Computed values

trirutile iron tellurate, O-site P (site 2 of 2), 4.17% P
functional: DFT (PBEsol)
density of states within about 0.4 eV of the Fermi energy: 0.520 states/eV per atom
spin polarisation in the vicinity of the Fermi level: -49.73 %
total spin magnetic moment of the cell: 12.18 μB
maximum spin magnetic moment on a single atom: 1.701 μB

Mo1 Ni1 [P4/mmm, No. 123], (101) surface, 6.4 Å film
functional: SevenNet-0 (machine-learned potential)
γ_surf: 2.31 J m⁻²

Co1 Ir2 [P-3m1, No. 164], (0001) surface, 6.4 Å film
functional: DFT (PBEsol)
remark: doubtful
net magnetization: 0.80 μB/atom

ordered Ba0.5Sr0.5C2N2S2 [C2, No. 5]
functional: PET-OMat-S (machine-learned potential)
average volume per atom: 21.5 Å³ per atom